We ran r2SCAN+rVV10 on Sr-doped m-HfO2 (P21/c), 6.25 cat% Sr, with 3.12% compensating O vacancies (clamped to the polar phase's (001) plane at -2% biaxial strain, in its own lowest orientation, one quasi-random Hf30Sr2O62 cell) (remark: not checked against measurements) and found that its calculated band gap (counting any defect levels) is 4.1 eV.
We ran rev-vdW-DF2 on a bilayer of PtSSe (S-Pt-Se from the bottom) on PtSe2 in AbC AcB stacking (sites lettered from the bottom, anions in capitals, strained to a common lattice) (remark: not checked against measurements) and found that its calculated band gap is 0.5 eV.
When polar orthorhombic (Pca21) ZrO2 with La on 6.25% of the cation sites and Nb on 6.25% of the cation sites (clamped to the polar phase's (001) plane at -2% biaxial strain, in its own lowest orientation, one quasi-random Zr28La2Nb2O64 cell) is calculated with HSE06 on r2SCAN+rVV10 geometries (remark: not checked against measurements), the calculated band gap (counting any defect levels) is 4.6 eV.
We ran LDA on Pca2₁ HfO2 with La on 6.25% and P on 6.25% of the cation sites (stress-free, one quasi-random Hf28La2P2O64 cell) (remark: not checked against measurements; the polar phase is strongly distorted) and found that its calculated band gap (counting any defect levels) is 4.1 eV.
We ran HSE06 on r2SCAN+rVV10 geometries on perovskite BaTiO3:Nb,N (1 Nb_Ti + 1 N_O per 8 f.u.) (lowest arrangement found, stress-free, space group Cm) (remark: not checked against measurements) and found that its calculated band gap is 3.3 eV.
When polar orthorhombic Hf0.75Zr0.25O2 (space group 29) with cation-site Y at 12.5% and compensating O vacancies on 3.12% of the O sublattice (stress-free, one quasi-random Hf21Zr7Y4O62 cell, uniform polarization reversal with oxygen crossing the cation planes, through Pbcm) is calculated with HSE06 on r2SCAN+rVV10 geometries, the calculated band gap (at the transition state) is 4.8 eV.
We ran r2SCAN on layered hexagonal (held flat) AlN with Ca on 16.7% of the cation sites and Hf on 16.7% of the cation sites (clamped to the wurtzite phase's (0001) plane at +1% biaxial strain, one quasi-random Al32Ca8Hf8N48 cell) (remark: the same calculation in HSE06 missed its lab check) and found that its calculated band gap (counting any defect levels) is 1.2 eV.
When h-BN-like ZnO with 4.17% Mn substitution on the cation sublattice, layers constrained to be planar (stress-free, one quasi-random Zn46Mn2O48 cell) is calculated with r2SCAN (remark: the same calculation in HSE06 missed its lab check; a structure has almost no gap, so the k-mesh may be too coarse), the calculated band gap (counting any defect levels) is 0.0 eV.
We ran LDA on a 4-layer stack of GaSe in AbbA BccB AbbA BaaB stacking (sites lettered from the bottom, anions in capitals) (remark: not checked against measurements) and found that its calculated band gap is 1.2 eV.
We ran r2SCAN+rVV10 on P42/nmc tetragonal Hf0.5Zr0.5O2, Mg on 3.12% of cation sites, compensating O vacancies on 1.56% of O sites (clamped to the polar phase's (001) plane at +1% biaxial strain, in its own lowest orientation, one quasi-random Zr16Hf15MgO63 cell) (remark: not checked against measurements; the tetragonal cell is distorted, and is tetragonal only on average) and found that its calculated band gap (counting any defect levels) is 4.5 eV.
We ran HSE06 on r2SCAN+rVV10 geometries on Ca5Ti4O13 (Cmc21) and found that its calculated band gap is 4.0 eV.
When o-Hf0.5Zr0.5O2 (Pca2₁, polar) ((101) film at 0% biaxial strain, one quasi-random Hf16Zr16O64 cell, uniform polarization reversal with the polar and spacer layers swapping roles) is calculated with HSE06 on r2SCAN+rVV10 geometries (remark: another path to the same state is lower), the calculated band gap (at the transition state) is 6.1 eV.
When Zn-Sn co-doped h-BN-like GaN (25% Zn, 25% Sn of cation sites), constrained to be planar (stress-free, one quasi-random Ga24Zn12Sn12N48 cell) is calculated with HSE06 on r2SCAN+rVV10 geometries (remark: this method missed its lab check), the calculated band gap (counting any defect levels) is 1.1 eV.
We ran HSE06 on r2SCAN+rVV10 geometries on polar orthorhombic Hf0.5Zr0.5O2 (space group 29) with cation-site Lu at 6.25% and compensating O vacancies on 1.56% of the O sublattice ((001) film at 0% biaxial strain, one quasi-random Hf15Zr15Lu2O63 cell, uniform polarization reversal with oxygen crossing the cation planes, through Pbcm) and found that its calculated band gap (at the transition state) is 4.8 eV.
When Y-substituted perovskite BaZrO3 (1 Y_Zr + 1 H_i per 8 f.u.) (lowest arrangement found, stress-free, space group P1) is calculated with PBEsol (remark: not checked against measurements), the calculated band gap is 3.2 eV.
We ran HSE06 on r2SCAN+rVV10 geometries on perovskite BaZrO3 with 1 N_O and 1 F_O substitutions in 8 formula units (lowest arrangement found, stress-free, space group Pmm2) (remark: not checked against measurements; its symmetry isn't settled) and found that its calculated band gap is 4.2 eV.
We ran HSE06 on r2SCAN+rVV10 geometries on P42/nmc tetragonal HfO2, Ho on 12.5% of cation sites, compensating O vacancies on 3.12% of O sites (stress-free, one quasi-random Hf28Ho4O62 cell) (remark: not checked against measurements; the tetragonal cell is distorted, and is tetragonal only on average; 4f levels left out) and found that its calculated band gap (counting any defect levels) is 6.0 eV.
We ran HSE06 on r2SCAN+rVV10 geometries on polar orthorhombic Hf0.5Zr0.5O2 (space group 29) with cation-site Sr at 3.12% and compensating O vacancies on 1.56% of the O sublattice (clamped to the polar phase's (111) plane at 0% biaxial strain, in its own lowest orientation, one quasi-random Zr16Hf15SrO63 cell) (remark: not checked against measurements) and found that its calculated band gap (counting any defect levels) is 5.2 eV.
When cubic zinc-blende Al0.67Sc0.33N with 8.33% of the cations substituted by Ca and 8.33% by Ti (stress-free, one quasi-random Al24Sc16Ti4Ca4N48 cell) is calculated with r2SCAN+rVV10 (remark: the same calculation in HSE06 missed its lab check), the calculated band gap (counting any defect levels) is 2.2 eV.
When polar orthorhombic ZrO2 (space group 29) with cation-site Tm at 18.8% and compensating O vacancies on 4.69% of the O sublattice (stress-free, one quasi-random Zr26Tm6O61 cell) is calculated with HSE06 on r2SCAN+rVV10 geometries (remark: not checked against measurements; the polar phase is strongly distorted; 4f levels left out), the calculated band gap (counting any defect levels) is 5.1 eV.
We ran HSE06 on polar o-phase HfO2 (Pca21, No. 29) with anion-site fractions of 3.12% N and 3.12% H (stress-free, Hf32O60N2H2 cell) (remark: not checked against measurements) and found that its calculated band gap (counting any defect levels) is 5.5 eV.
When non-polar orthorhombic (Pbcn) HfO2 with In on 6.25% of the cation sites and compensating vacancies on 1.56% of the O sites (clamped to the polar phase's (001) plane at -2% biaxial strain, in its own lowest orientation, one quasi-random Hf30In2O63 cell) is calculated with HSE06 on r2SCAN+rVV10 geometries (remark: not checked against measurements), the calculated band gap (counting any defect levels) is 4.8 eV.
We ran LDA on a 3-layer stack of α-In2Se3-type In2S3 (fourfold side down) in AbBcA BaAcB AbBcA stacking (sites lettered from the bottom, anions in capitals) (remark: not checked against measurements; rough, as the gap is nearly or fully closed; a negative gap means that bands overlap) and found that its calculated band gap is 0.0 eV.
We ran PBEsol on polar orthorhombic HfO2 (space group 29) with cation-site Sc at 6.25% and compensating O vacancies on 1.56% of the O sublattice (clamped to the polar phase's (111) plane at +1% biaxial strain, in its own lowest orientation, one quasi-random Hf30Sc2O63 cell) (remark: not checked against measurements) and found that its calculated band gap (counting any defect levels) is 3.5 eV.